DFT results

Ta0.8Sc0.2O2.3/4H-SiC interface
functional: r²SCAN
remark: a learned potential made the glass
insulator density: 6.470 g/cm³
insulator's optical permittivity: 3.894